{"compound": "GaAl4As5", "space_group": "Imm2", "method": "PBEsol", "a [angstrom]": 4.023, "b-axis length [angstrom]": 20.10, "cell parameter along the c axis [angstrom]": 5.683, "volumetric mass density [g cm⁻³]": 3.991, "mean nearest-neighbor separation [angstrom]": 2.461, "shortest nearest-neighbor distance [angstrom]": 2.459}
{"compound": "CdZn3S3Se", "space_group": "R3m", "system": "Au substituting for Zn, 8.33% Au", "method": "r2SCAN", "a [angstrom]": 7.909, "cell parameter along the c axis [angstrom]": 9.662, "mean dopant-site bond length (CN = 4) [angstrom]": 2.505, "volume change per atom [%]": 0.624}
{"compound": "CdB4Sn", "space_group": "Pmmm", "system": "lithium replacing cadmium (LiCd), substitution level 1/4", "method": "r2SCAN", "a [angstrom]": 3.108, "b-axis length [angstrom]": 4.166, "cell parameter along the c axis [angstrom]": 5.359, "mean dopant-site bond length (CN = 12) [angstrom]": 2.670, "volume change per atom [%]": -2.723}
{"compound": "Hf3InN4", "space_group": "Pm-3m", "system": "zirconium replacing hafnium (ZrHf), substitution level 1/24", "method": "PBEsol", "a [angstrom]": 4.561, "mean dopant-site bond length (CN = 6) [angstrom]": 2.313, "volume change per atom [%]": 0.114}
{"compound": "BaSr3F8", "space_group": "C2/m", "system": "Sc substituting for Sr (site 1 of 2), 16.7% Sc", "method": "PBEsol", "a [angstrom]": 13.65, "b-axis length [angstrom]": 4.093, "cell parameter along the c axis [angstrom]": 7.074, "mean dopant-site bond length (CN = 8) [angstrom]": 2.341, "volume change per atom [%]": -3.576}
{"compound": "orthorhombic FeB4", "system": "phosphorus replacing boron (PB) (6-fold site), with 6.25% phosphorus", "method": "PBEsol", "a [angstrom]": 4.642, "b-axis length [angstrom]": 5.337, "cell parameter along the c axis [angstrom]": 2.996, "mean distance between the dopant and the closest atom [angstrom]": 1.882, "volume change per atom [%]": 5.005}
{"compound": "WC-type NbN", "space_group": "P-6m2", "system": "Zr substituting for Nb, 1 in 18", "method": "r2SCAN", "a [angstrom]": 2.962, "cell parameter along the c axis [angstrom]": 2.878, "mean dopant-site bond length (CN = 6) [angstrom]": 2.273, "volume change per atom [%]": 0.656}
{"compound": "TaRu2Al", "space_group": "P4/mmm", "method": "PBE", "a [angstrom]": 3.118, "cell parameter along the c axis [angstrom]": 6.096}
{"compound": "Ag2ZnSnO4", "space_group": "P-3m1", "method": "PBEsol", "a [angstrom]": 3.199, "cell parameter along the c axis [angstrom]": 12.55}
{"compound": "Si3CSn2", "space_group": "P3m1", "system": "cobalt replacing silicon (CoSi) (next to 1 Si and 3 Sn), substitution level 1/12", "method": "r2SCAN", "a [angstrom]": 3.788, "cell parameter along the c axis [angstrom]": 9.836, "mean dopant-site bond length (CN = 4) [angstrom]": 2.368, "volume change per atom [%]": -2.673}
{"compound": "Ge4SSe2Te", "space_group": "Pm", "method": "rVV10", "a [angstrom]": 4.570, "b-axis length [angstrom]": 3.977, "cell parameter along the c axis [angstrom]": 11.35}
{"compound": "Ba2NbTiO6", "space_group": "P4/mmm", "system": "antimony replacing titanium (SbTi), substitution level 1/4", "method": "PBEsol", "a [angstrom]": 4.075, "cell parameter along the c axis [angstrom]": 8.150, "mean dopant-site bond length (CN = 6) [angstrom]": 2.196, "volume change per atom [%]": 3.796}